Simulation summary

Experimentally, bulk Sc2O3 (Ia-3) has a band gap of 6.0 eV (approximate). The (0001) face of trigonal Sc₂O₃ (P3̄m1) (16.6 Å slab) was studied in DFT-HSE06, where its theoretical energy band gap equals 5.47 eV. A neutral aluminum vacancy defect (Vac_Al) (site 1 of 6) in trigonal Al₆N₅P (P3m1) (36-atom simulation cell) was studied in r2SCAN+rVV10 (remark: doubtful), where its D(E) averaged from about 0.4 eV below to about 0.4 eV above E_F equals 0.154 states/eV per atom. A sheet of SnBiSbTe4 was studied in DFT-PBE, where its E_vac − E_VBM equals 5.09 eV. Within HSEsol, the (0001) surface of 4H-Ge (P63/mmc) (20.0 Å film, hydrogen-capped) is found to have a theoretical minimum direct band gap of 0.584 eV.